formula & space group & functional & result \\
\hline
tetragonal Ba$_{4}$Ca$_{2}$HfO$_{8}$ & I4/mmm & HLE17 & electron effective mass 0.78 m_0 \\
tetragonal LaTi$_{2}$Ir$_{3}$ & P4/mmm & PBEsol+DMFT & largest paramagnetic-state d-shell local moment at long times 0.000 μ_B; largest instantaneous d-shell moment m$_{inst}$ 1.539 μ_B; quasi-particle mass in units of the bare band mass 1.035 \\